DFT results

- fluorinated (-111)-oriented slab of monoclinic ZrO₂ with 18.0 × 10¹⁴ fluorine atoms per cm², reaction Zr(NH2)4* → Zr vacancy + Zr(NH2)4(g) at a top Zr atom (originally bonded to 6 F; already out on the surface, 6.4 Å from its lattice site), after surface restructuring, in a cell of 1.33 nm²: ωB97M-V//r2SCAN+rVV10 (remark: not checked against measurements; a state may be metastable; includes a rearrangement of the surface; the surface has many rebuilt forms, and lower ones may exist; the surface is metastable, as it has a lower form) desorption energy of the etching product 4.79 eV
- MnCl₂(10-14), reaction MnI* + Cl* → Mn vacancy + MnClI(g) at a top Mn atom (originally bonded to 5 Cl), surface unit cell of 1.58 nm²: RPBE//r2SCAN+rVV10 (remark: not checked against measurements) desorption energy of the etching product 0.93 eV
- α-PdCl2(110), reaction Pd(OCH3)2* → Pd vacancy + Pd(OCH3)2(g) at a top Pd atom (originally bonded to 4 Cl), 1.55 nm² cell: r2SCAN+rVV10 (remark: not checked against measurements) desorption energy of the etching product 5.21 eV
- BaF₂(111), reaction BaI2* → Ba vacancy + BaI2(g) at a top Ba atom (originally bonded to 7 F), surface unit cell of 1.48 nm²: ωB97M-V//r2SCAN+rVV10 (remark: not checked against measurements; a state may be metastable) desorption energy of the etching product 6.07 eV
- ScF₃(100) (6-fold coordinated site), reaction Sc(py)2* + 3 F* → Sc vacancy + ScF3(py)2(g) (py = pyridine) at a top Sc atom (originally bonded to 6 F), surface unit cell of 1.62 nm²: HSE06-D3(BJ)//r2SCAN+rVV10 (remark: not checked against measurements; a state may be metastable; includes a rearrangement of the surface; the vacancy's form may be peculiar to r2SCAN+rVV10) desorption energy of the etching product 5.03 eV
- HfF₄(100), reaction Hf(OiPr)4* → Hf vacancy + Hf(OiPr)4(g) at a top Hf atom (originally bonded to 6 F), surface unit cell of 1.52 nm²: rev-vdW-DF2//r2SCAN+rVV10 (remark: not checked against measurements; a state may be metastable) desorption energy of the etching product 3.53 eV
- (111) surface of β-PbF₂, reaction Pb(PMe3)2* + 2 F* → Pb vacancy + PbF2(PMe3)2(g) at a top Pb atom (originally bonded to 7 F), surface unit cell of 1.35 nm²: RPBE//r2SCAN+rVV10 (remark: not checked against measurements; a state may be metastable; crowded by its periodic images; the vacancy's form may be peculiar to r2SCAN+rVV10) desorption energy of the etching product 1.08 eV
- fluorinated (111)-oriented slab of bixbyite In₂O₃ with 3.4 × 10¹⁴ fluorine atoms per cm², reaction In(NH2)2* + F* → In vacancy + InF(NH2)2(g) at a top In atom (originally bonded to 3 O and 3 F), surface unit cell of 1.78 nm²: RPBE//r2SCAN+rVV10 (remark: not checked against measurements) desorption energy of the etching product 3.28 eV